Simulation summary

Dy3Fe6Ge5 (Immm) by r2SCAN+DMFT at 600 K with a fixed double counting, paramagnetic (remark: 4f levels left out; 4f moments left out) → paramagnet's gap by DMFT 0.0 eV, instantaneous local moment by DMFT 2.335 μB
Ni6AlGe (P4/mmm) by r2SCAN+DMFT at 600 K with a fixed double counting, paramagnetic → paramagnet's gap by DMFT 0.0 eV, paramagnet's largest lasting local moment along one axis by DMFT 0.10 μB
LiIr2O6 (P4_2/mnm), double counting: following, bands: pbesol, kelvin: 600 by PBEsol+DMFT at 600 K, paramagnetic → paramagnet's gap by DMFT 0.0 eV, mass enhancement by DMFT 1.17, electronic heat capacity coefficient γ by DMFT, per formula unit 13.7 mJ/(mol K²), paramagnet's largest lasting local moment along one axis by DMFT 0.20 μB, largest instantaneous local moment along one axis by DMFT 1.55 μB
ScTi3N4 (R-3m), double counting: following, bands: pbesol, kelvin: 600 by PBEsol+DMFT at 600 K, paramagnetic → paramagnet's gap by DMFT 0.0 eV, mass enhancement by DMFT 1.18, electronic heat capacity coefficient γ by DMFT, per formula unit 8.9 mJ/(mol K²), lasting local moment by DMFT 0.11 μB, instantaneous local moment by DMFT 1.425 μB
TiNiCu (I4mm) by PBEsol+DMFT at 600 K with a fixed double counting, paramagnetic → paramagnet's gap by DMFT 0.0 eV, mass enhancement by DMFT 1.18, electronic heat capacity coefficient γ by DMFT, per formula unit 3.9 mJ/(mol K²), largest instantaneous local moment along one axis by DMFT 1.62 μB, paramagnet's largest lasting local moment along one axis by DMFT 0.08 μB
Pt5Cu4 (P-3m1), double counting: fixed, bands: pbesol, kelvin: 600 by PBEsol+DMFT at 600 K with a fixed double counting, paramagnetic → paramagnet's gap by DMFT 0.0 eV, mass enhancement by DMFT 1.00, paramagnet's largest lasting local moment along one axis by DMFT 0.00 μB
Tb3Ni6Sn5 (Immm) by r2SCAN+DMFT at 600 K with a fixed double counting, paramagnetic (remark: 4f levels left out; 4f moments left out) → paramagnet's gap by DMFT 0.0 eV, mass enhancement by DMFT 1.22, instantaneous local moment by DMFT 0.978 μB, lasting local moment by DMFT 0.11 μB
r-TiAl2 by PBEsol+DMFT at 600 K with a fixed double counting, paramagnetic → paramagnet's gap by DMFT 0.0 eV, mass enhancement by DMFT 1.16, electronic heat capacity coefficient γ by DMFT, per formula unit 2.6 mJ/(mol K²), instantaneous local moment by DMFT 1.656 μB, lasting local moment by DMFT 0.09 μB